DFT results

Calculations on W on the Re site (W_{Re}) in NiRe2O8 (nickel perrhenate) in P-3m1, trigonal (site fraction 1/6) with r²SCAN+rVV10 yield a net spin moment of the cell of 7 μB and a largest spin moment on one atom of 1.821 μB.
With SOGGA, we obtain for Ba substituting for La in Rb3LaCl6 in R-3 (1 in 4) a net spin moment of the cell of 1.004 μB and a largest spin moment on one atom of 0.094 μB.
With mTASK, we obtain for a neutral As-site vacancy (V_{As}) in cesium rubidium silver arsenide CsRb2Ag3As2 in R-3m, rhombohedral (32-atom simulation cell) (remark: doubtful) a net spin moment of the cell of 1 μB.
With PBEsol, we obtain for a neutral Ba interstitial in BaTl2Cr2O8 in R-3m (26-atom cell) a net spin moment of the cell of 2 μB and a largest spin moment on one atom of 0.640 μB.
With r2SCAN, we obtain for Au substituting for Cu in KH3Cu2S2O10 in C2/m (1 in 4) (remark: doubtful: a missing or small moment may come from starting with too little spin, or none) a net spin moment of the cell of 2 μB.
With BEEF-vdW, we obtain for Sb on the Ti site (Sb_{Ti}) in barium zirconium titanium oxide Ba2ZrTiO6 in Fm-3m, cubic (site fraction 1/4) (remark: doubtful) a net spin moment of the cell of 0.261 μB and a largest spin moment on one atom of 0.068 μB.
With LDA, we obtain for P substituting for O (site 2 of 2) in GeO2 in I-4 (1 in 24) a net spin moment of the cell of 1 μB and a largest spin moment on one atom of 0.322 μB.
With HSE06+D3(BJ), we obtain for a neutral Ga-site vacancy (V_{Ga}) in GaI2 (gallium(II) iodide) in C2/m, monoclinic (24-atom simulation cell) (remark: doubtful) a net spin moment of the cell of 1 μB.
With PBEsol, we obtain for a neutral U-site vacancy (V_{U}) in Cs2U2O7 (cesium diuranate) in C2/m, monoclinic (33-atom simulation cell) (remark: doubtful: the moment doesn't fit the electron count, so bands are partly filled on this k-mesh) a net spin moment of the cell of 0.899 μB and a largest spin moment on one atom of 0.265 μB.
With r2SCAN, we obtain for S on the Sb site (S_{Sb}) in Al4As3Sb in I212121, orthorhombic (site fraction 1/4) (remark: doubtful) a net spin moment of the cell of 0.473 μB and a largest spin moment on one atom of 0.032 μB.
Calculations on In on the Ca site (In_{Ca}) (site 1 of 3) in calcium magnesium sulfide Ca5MgS6 in C2/m, monoclinic (5% In-doped) with PBEsol yield a net spin moment of the cell of 1 μB and a largest spin moment on one atom of 0.311 μB.
Calculations on Fe on the Al site (Fe_{Al}) in sodalite-type tetracalcium trialuminate (site fraction 1/12) with LDA yield a net spin moment of the cell of 5 μB and a largest spin moment on one atom of 3.522 μB.
Calculations on a neutral O interstitial in K3CrO8 in I-42m (24-atom cell) with r2SCAN yield a net spin moment of the cell of 2 μB and a largest spin moment on one atom of 1.111 μB.
With r2SCAN, we obtain for Ni substituting for Ga (site 2 of 2) in β-Ga2Se3 in Cc (8.33% Ni) a net spin moment of the cell of 3 μB and a largest spin moment on one atom of 1.424 μB.
Calculations on a neutral N-site vacancy (V_{N}) (site 1 of 2) in Al2NP in P3m1, trigonal (32-atom simulation cell) with PBE0-1/3 (remark: doubtful) yield a net spin moment of the cell of 0.500 μB and a largest spin moment on one atom of 0.043 μB.
Calculations on neutral interstitial Na (Na_{i}) in NaAlP2S6 in Fdd2, orthorhombic (40-atom simulation cell) with LDA (remark: doubtful) yield a net spin moment of the cell of 0.093 μB and a largest spin moment on one atom of 0.005 μB.
Calculations on Cu on the Si site (Cu_{Si}) in C40 chromium disilicide (site fraction 1/18) with LDA (remark: doubtful: the moment doesn't fit the electron count, so bands are partly filled on this k-mesh) yield a net spin moment of the cell of 1.79 μB and a largest spin moment on one atom of 0.295 μB.
With PBEsol, we obtain for I on the Se site (I_{Se}) in GdCuOSe in P4/nmm, tetragonal (site fraction 1/8) (remark: doubtful) a net spin moment of the cell of 55.76 μB and a largest spin moment on one atom of 6.821 μB.
With HSE03, we obtain for Sb substituting for Te (site 2 of 3) in VPt3Se5Te3 in P3m1 (1 in 9) a net spin moment of the cell of 5.395 μB and a largest spin moment on one atom of 1.956 μB.
Calculations on N on the O site (N_{O}) (next to 1 Hf and 2 Zr) in hafnium zirconium titanium oxide HfZr2TiO8 in C2/m, monoclinic (site fraction 1/24) with r²SCAN+D3(BJ)-ATM yield a net spin moment of the cell of 1 μB and a largest spin moment on one atom of 0.679 μB.
With TM, we obtain for P substituting for S in In2S2Se in I41md (1 in 16) a net spin moment of the cell of 1 μB and a largest spin moment on one atom of 0.295 μB.
With SOGGA, we obtain for O substituting for F in CaTiF6 in Fm-3m (1 in 24) a net spin moment of the cell of 1 μB and a largest spin moment on one atom of 0.716 μB.
With LDA, we obtain for Pb on the Na site (Pb_{Na}) in Na2Ti6O13 (sodium hexatitanate) in C2/m, monoclinic (site fraction 1/4) (remark: doubtful) a net spin moment of the cell of 0.307 μB and a largest spin moment on one atom of 0.060 μB.
Calculations on Ir substituting for Al (next to 1 N) in Al6C3N2 in R-3m (1 in 24) with LDA (remark: doubtful) yield a net spin moment of the cell of 0.252 μB and a largest spin moment on one atom of 0.093 μB.